Within harmonic transition-state theory on rev-vdW-DF2, H loss from adsorbed CH$_{3}$NCH to give CH$_{3}$NC* and H* on β-Mo$_{2}$N(001) with Mo/N termination (remark: this method missed its lab check on barriers) is found to have a lg(k$_{fwd}$/s⁻¹) at 200 °C of 9.0, a lg(k$_{fwd}$/s⁻¹) at 300 °C of 9.8, a lg(k$_{fwd}$/s⁻¹) at 400 °C of 10.3 and a log10(k$_{rev}$/s⁻¹) at 300 °C, per site at unit coverages of 8.0.

the reaction CH2CHCH2* + O* → CH2CHCH* + OH* on Rh(211) was studied in harmonic transition-state theory on optB88-vdW//rev-vdW-DF2 (remark: the same calculation in rev-vdW-DF2 missed its lab check on barriers), where its log10 of the forward rate constant in s⁻¹ at 200 °C, per site at unit coverages equals -4.3, its log10 of the forward rate constant in s⁻¹ at 300 °C, per site at unit coverages equals -1.4, its log10 of the forward rate constant in s⁻¹ at 400 °C, per site at unit coverages equals 0.6 and its log10(k$_{rev}$/s⁻¹) at 300 °C, per site at unit coverages equals 0.8.

Within harmonic transition-state theory on optB88-vdW//rev-vdW-DF2, cyclo[CH$_{2}$CH$_{2}$CH$_{2}$CH$_{2}$CH$_{2}$CH$_{2}$CH$_{2}$CH]_ads → cyclo[CH$_{2}$CH$_{2}$CH$_{2}$CH$_{2}$CH$_{2}$CH$_{2}$CHCH]_ads + H_ads at the ruthenium (0001) surface (remark: the same calculation in rev-vdW-DF2 missed its lab check on barriers) is found to have a lg(k$_{fwd}$/s⁻¹) at 200 °C of 11.3, a lg(k$_{fwd}$/s⁻¹) at 300 °C of 11.7, a lg(k$_{fwd}$/s⁻¹) at 400 °C of 11.9 and a log10(k$_{rev}$/s⁻¹) at 300 °C, per site at unit coverages of 5.6.

Within harmonic transition-state theory on RPBE//rev-vdW-DF2, splitting of chemisorbed SiH$_{3}$Br into adsorbed SiH$_{2}$Br and a hydrogen adatom on Si-terminated WSi$_{2}$(112) with the tetragonal structure (remark: the reactant is unbound in this method, so this means little) is found to have a lg(k$_{fwd}$/s⁻¹) at 200 °C of 6.3, a lg(k$_{fwd}$/s⁻¹) at 300 °C of 7.1 and a lg(k$_{fwd}$/s⁻¹) at 400 °C of 7.7.

Within harmonic transition-state theory on optB88-vdW//rev-vdW-DF2, the reaction N2H4* → NH2NH* + H* on Ir(111) (remark: the same calculation in rev-vdW-DF2 missed its lab check on barriers) is found to have a lg(k$_{fwd}$/s⁻¹) at 200 °C of 6.9, a lg(k$_{fwd}$/s⁻¹) at 300 °C of 7.9, a lg(k$_{fwd}$/s⁻¹) at 400 °C of 8.6, a log10(k$_{rev}$/s⁻¹) at 300 °C, per site at unit coverages of 4.7 and a log10 of the reactive sticking coefficient at 300 °C of 0.0.

Within harmonic transition-state theory on optB88-vdW//rev-vdW-DF2, the reaction NbCp(CO)2* → NbCp(CO)* + CO* on Si-terminated NbSi2(10-12) (remark: the same calculation in rev-vdW-DF2 missed its lab check on barriers; the surface itself rearranges) is found to have a lg(k$_{fwd}$/s⁻¹) at 200 °C of 8.1, a lg(k$_{fwd}$/s⁻¹) at 300 °C of 9.0, a lg(k$_{fwd}$/s⁻¹) at 400 °C of 9.5 and a log10(k$_{rev}$/s⁻¹) at 300 °C, per site at unit coverages of 3.5.

Ti(CH$_{2}$)Cl$_{3}$(ads) → TiCl$_{3}$(ads) + CH$_{2}$(ads) on mixed-terminated (N/Ti) TiN(100) was studied in harmonic transition-state theory on rev-vdW-DF2 (remark: this method missed its lab check on barriers; an earlier saddle may be higher), where its lg(k$_{fwd}$/s⁻¹) at 200 °C equals -7.6, its lg(k$_{fwd}$/s⁻¹) at 300 °C equals -4.0, its lg(k$_{fwd}$/s⁻¹) at 400 °C equals -1.5 and its log10(k$_{rev}$/s⁻¹) at 300 °C, per site at unit coverages equals 8.5.

the reaction Ir(C2H4)(Cp)* → Ir(Cp)* + C2H4* on Si-terminated IrSi(011) (axes b < a < c) was studied in harmonic transition-state theory on RPBE//rev-vdW-DF2, where its lg(k$_{fwd}$/s⁻¹) at 200 °C equals 5.6, its lg(k$_{fwd}$/s⁻¹) at 300 °C equals 6.8, its lg(k$_{fwd}$/s⁻¹) at 400 °C equals 7.6 and its log10(k$_{rev}$/s⁻¹) at 300 °C, per site at unit coverages equals -3.1.

the reaction Ti(CH3)2(Cp)* → Ti(CH3)2* + (Cp)* on Si-terminated C49-TiSi2(021) (axes a < c < b) was studied in harmonic transition-state theory on rev-vdW-DF2 (remark: this method missed its lab check on barriers), where its lg(k$_{fwd}$/s⁻¹) at 200 °C equals -3.4, its lg(k$_{fwd}$/s⁻¹) at 300 °C equals -0.4 and its lg(k$_{fwd}$/s⁻¹) at 400 °C equals 1.8.

Within harmonic transition-state theory on optB88-vdW//rev-vdW-DF2, the reaction SiHF3* → SiF3* + H* on Mo/Si-terminated tetragonal MoSi2(110) (remark: the same calculation in rev-vdW-DF2 missed its lab check on barriers; it probably has a faster way to split; DFT didn't follow the whole path; an earlier saddle may be higher) is found to have a lg(k$_{fwd}$/s⁻¹) at 200 °C of 3.3, a lg(k$_{fwd}$/s⁻¹) at 300 °C of 4.9, a lg(k$_{fwd}$/s⁻¹) at 400 °C of 6.1, a log10(k$_{rev}$/s⁻¹) at 300 °C, per site at unit coverages of 2.5 and a log10 of the reactive sticking coefficient at 300 °C of -2.0.

Within harmonic transition-state theory on RPBE//rev-vdW-DF2, the reaction step from Al(CH$_{3}$)$_{2}$* and MoOF$_{4}$* to Al(CH$_{3}$)$_{2}$F* and MoOF$_{3}$* on the Mo(110) facet (remark: only an estimate, as no saddle converged) is found to have a log10 of the forward rate constant in s⁻¹ at 200 °C, per site at unit coverages of 9.4, a log10 of the forward rate constant in s⁻¹ at 300 °C, per site at unit coverages of 10.0 and a log10 of the forward rate constant in s⁻¹ at 400 °C, per site at unit coverages of 10.4.

Within harmonic transition-state theory on r2SCAN+rVV10//rev-vdW-DF2, the reaction Al(EtCp)Cl2* → AlCl2* + (EtCp)* on Al/Ni-terminated NiAl(110) (remark: the same calculation in rev-vdW-DF2 missed its lab check on barriers; the saddle has no imaginary mode on a rigid slab) is found to have a lg(k$_{fwd}$/s⁻¹) at 200 °C of 10.7, a lg(k$_{fwd}$/s⁻¹) at 300 °C of 11.0, a lg(k$_{fwd}$/s⁻¹) at 400 °C of 11.2, a log10(k$_{rev}$/s⁻¹) at 300 °C, per site at unit coverages of 9.1 and a log10 of the reactive sticking coefficient at 300 °C of 0.0.

Within harmonic transition-state theory on r2SCAN+rVV10//rev-vdW-DF2, the reaction CuCl* + Zn* → ZnCl* + Cu* on Cu(111) (remark: the same calculation in rev-vdW-DF2 missed its lab check on barriers; the saddle is only one stage's, and another may be higher; a lower minimum lies just before the saddle; DFT didn't follow the whole path) is found to have a log10 of the forward rate constant in s⁻¹ at 200 °C, per site at unit coverages of 13.0, a log10 of the forward rate constant in s⁻¹ at 300 °C, per site at unit coverages of 13.0 and a log10 of the forward rate constant in s⁻¹ at 400 °C, per site at unit coverages of 12.9.

CO$_{2}$* → CO* + O* on Al/Co-terminated CoAl(110) was studied in harmonic transition-state theory on rev-vdW-DF2 (remark: this method missed its lab check on barriers), where its lg(k$_{fwd}$/s⁻¹) at 200 °C equals 11.2, its lg(k$_{fwd}$/s⁻¹) at 300 °C equals 11.6, its lg(k$_{fwd}$/s⁻¹) at 400 °C equals 11.9, its log10(k$_{rev}$/s⁻¹) at 300 °C, per site at unit coverages equals -1.5 and its log10 of the reactive sticking coefficient at 300 °C equals 0.0.

Within harmonic transition-state theory on RPBE//rev-vdW-DF2, the elementary step CH$_{3}$NH$_{2}$* → CH$_{2}$NH$_{2}$* + H* on the Si-terminated (011) surface of MnP-type RhSi (axes b < a < c) is found to have a lg(k$_{fwd}$/s⁻¹) at 200 °C of -4.3, a lg(k$_{fwd}$/s⁻¹) at 300 °C of -1.4, a lg(k$_{fwd}$/s⁻¹) at 400 °C of 0.6, a log10(k$_{rev}$/s⁻¹) at 300 °C, per site at unit coverages of 4.3 and a log10 of the reactive sticking coefficient at 300 °C of -11.6.

TiCl$_{3}$(ads) → TiCl$_{2}$(ads) + Cl(ads) on Al-terminated γ-TiAl(110) was studied in harmonic transition-state theory on r2SCAN+rVV10//rev-vdW-DF2 (remark: the same calculation in rev-vdW-DF2 missed its lab check on barriers; the energy of spin polarization is rev-vdW-DF2's; the slab's lower magnetic state isn't used), where its lg(k$_{fwd}$/s⁻¹) at 200 °C equals 7.8, its lg(k$_{fwd}$/s⁻¹) at 300 °C equals 8.7, its lg(k$_{fwd}$/s⁻¹) at 400 °C equals 9.3 and its log10(k$_{rev}$/s⁻¹) at 300 °C, per site at unit coverages equals 11.7.

Within harmonic transition-state theory on optB88-vdW//rev-vdW-DF2, CH$_{2}$OH* → CHOH* + H* on the Ni/Si-terminated NiSi(010) surface (lattice parameters b < a < c) (remark: the same calculation in rev-vdW-DF2 missed its lab check on barriers) is found to have a lg(k$_{fwd}$/s⁻¹) at 200 °C of 1.7, a lg(k$_{fwd}$/s⁻¹) at 300 °C of 3.8, a lg(k$_{fwd}$/s⁻¹) at 400 °C of 5.3 and a log10(k$_{rev}$/s⁻¹) at 300 °C, per site at unit coverages of 5.0.

BO* → B* + O* on Al/Sc-terminated Al$_{3}$Sc(111) was studied in harmonic transition-state theory on r2SCAN+rVV10//rev-vdW-DF2 (remark: the same calculation in rev-vdW-DF2 missed its lab check on barriers; the saddle has no imaginary mode on a rigid slab; the surface itself rearranges), where its lg(k$_{fwd}$/s⁻¹) at 200 °C equals 7.2, its lg(k$_{fwd}$/s⁻¹) at 300 °C equals 8.1 and its lg(k$_{fwd}$/s⁻¹) at 400 °C equals 8.8.

Al(C$_{2}$H$_{5}$)$_{2}$Cl(ads) → Al(C$_{2}$H$_{5}$)Cl(ads) + C$_{2}$H$_{5}$(ads) on mixed-terminated (Al/Rh) RhAl(110) was studied in harmonic transition-state theory on RPBE//rev-vdW-DF2, where its lg(k$_{fwd}$/s⁻¹) at 200 °C equals 9.6, its lg(k$_{fwd}$/s⁻¹) at 300 °C equals 10.2, its lg(k$_{fwd}$/s⁻¹) at 400 °C equals 10.6, its log10(k$_{rev}$/s⁻¹) at 300 °C, per site at unit coverages equals 6.4 and its log10 of the reactive sticking coefficient at 300 °C equals -5.1.

the reaction CH3CCH* → CH2CCH* + H* on Si-terminated PtSi(011) (axes b < a < c) was studied in harmonic transition-state theory on RPBE//rev-vdW-DF2 (remark: no saddle, as the path falls straight to the products), where its lg(k$_{fwd}$/s⁻¹) at 200 °C equals -0.7, its lg(k$_{fwd}$/s⁻¹) at 300 °C equals 1.8, its lg(k$_{fwd}$/s⁻¹) at 400 °C equals 3.5, its log10(k$_{rev}$/s⁻¹) at 300 °C, per site at unit coverages equals 5.2 and its log10 of the reactive sticking coefficient at 300 °C equals -1.3.

NH$_{2}$* → NH* + H* on Hf/N-terminated HfN(100) was studied in harmonic transition-state theory on r2SCAN+rVV10//rev-vdW-DF2 (remark: the same calculation in rev-vdW-DF2 missed its lab check on barriers; the program warned about an electronic state), where its lg(k$_{fwd}$/s⁻¹) at 200 °C equals -4.7, its lg(k$_{fwd}$/s⁻¹) at 300 °C equals -1.5, its lg(k$_{fwd}$/s⁻¹) at 400 °C equals 0.8 and its log10(k$_{rev}$/s⁻¹) at 300 °C, per site at unit coverages equals 0.0.

Within harmonic transition-state theory on r2SCAN+rVV10//rev-vdW-DF2, the elementary step Al(CH$_{3}$)$_{3}$* → Al(CH$_{3}$)$_{2}$* + CH$_{3}$* over the Al termination of θ-CuAl$_{2}$(001) in the presence of 6.8 preadsorbed CH$_{3}$ species per nm² (simulation cell of 1.46 nm² in the surface plane) (remark: the same calculation in rev-vdW-DF2 missed its lab check on clean surfaces' barriers; the surface itself rearranges; the layer rearranges into a higher form than its reference, and a lower one may exist) is found to have a lg(k$_{fwd}$/s⁻¹) at 200 °C of 1.7, a lg(k$_{fwd}$/s⁻¹) at 300 °C of 3.3, a lg(k$_{fwd}$/s⁻¹) at 400 °C of 4.4, a log10(k$_{rev}$/s⁻¹) at 300 °C, per site at unit coverages of 6.8 and a log10 γ (reaction probability per gas-phase collision with the surface, no blocking by the layer, 300 °C) of -9.3.

Within harmonic transition-state theory on r2SCAN+rVV10//rev-vdW-DF2, CN* ⟶ C* + N* on NiSi$_{2}$(111) with Si termination (remark: the same calculation in rev-vdW-DF2 missed its lab check on barriers; the surface itself rearranges; a much lower path may exist) is found to have a lg(k$_{fwd}$/s⁻¹) at 200 °C of -22.3, a lg(k$_{fwd}$/s⁻¹) at 300 °C of -16.4 and a lg(k$_{fwd}$/s⁻¹) at 400 °C of -12.3.

loss of one F atom from adsorbed AlHF to the surface, forming AlH* and F*, on Al-terminated Al$_{3}$Ti(110) was studied in harmonic transition-state theory on RPBE//rev-vdW-DF2, where its lg(k$_{fwd}$/s⁻¹) at 200 °C equals 7.6, its lg(k$_{fwd}$/s⁻¹) at 300 °C equals 8.6, its lg(k$_{fwd}$/s⁻¹) at 400 °C equals 9.2 and its log10(k$_{rev}$/s⁻¹) at 300 °C, per site at unit coverages equals 11.7.